DFT results

r2SCAN run on YCu₂ (Imma) finished: width of the photon-energy range with hyperbolic dispersion = 0.00 eV, average interband contribution to Im(ε) in the 800–2500 nm range = 48
r2SCAN run on Sc₅Ir₆Zn (Immm) finished: width of the photon-energy range with hyperbolic dispersion = 0.00 eV, average interband contribution to Im(ε) in the 800–2500 nm range = 43
r2SCAN run on Pd₄ZnIn₃ (P4/mmm) finished: width of the photon-energy range with hyperbolic dispersion = 0.00 eV, average interband contribution to Im(ε) in the 800–2500 nm range = 16
r²SCAN+rVV10 run on Ca₂Ni (C2/m) finished: width of the photon-energy range with hyperbolic dispersion = 0.00 eV, average interband contribution to Im(ε) in the 800–2500 nm range = 31
r2SCAN run on ordered La₂ZnGa₀.₅Al₀.₅ (R3̄m) finished: width of the photon-energy range with hyperbolic dispersion = 0.00 eV, average interband contribution to Im(ε) in the 800–2500 nm range = 40
r2SCAN run on ZrNbCo (Fmmm) finished: width of the photon-energy range with hyperbolic dispersion = 0.00 eV, average interband contribution to Im(ε) in the 800–2500 nm range = 59
r2SCAN run on Sc₆Pd₅Sb (Cmmm) finished: width of the photon-energy range with hyperbolic dispersion = 0.00 eV, average interband contribution to Im(ε) in the 800–2500 nm range = 31
r2SCAN run on Cu₂Sn (P4/nmm) finished: width of the photon-energy range with hyperbolic dispersion = 0.00 eV, average interband contribution to Im(ε) in the 800–2500 nm range = 31